First-principles data

RhAc2 (R-3m, rhombohedral) by r²SCAN+rVV10 => wavelength at the reflectance minimum 540 nm, reflectivity at the dip 46 %